Simulation summary

r2SCAN-D4//ωB97X-D3(BJ) predicts that H⁺ fragment ion production via e⁻ + PHF → PF + H⁺ + 2e⁻ in the gas phase (remark: not checked against measurements) has a thermodynamic energy threshold E$_{thr}$ at 0 K of 16.63 eV.
PBE0-D3(BJ)//ωB97X-D3(BJ) predicts that the gas-phase dissociative electron attachment e⁻ + YCl2I → YClI⁻ + Cl (remark: not checked against measurements) has a thermodynamic energy threshold E$_{thr}$ at 0 K of 3.78 eV.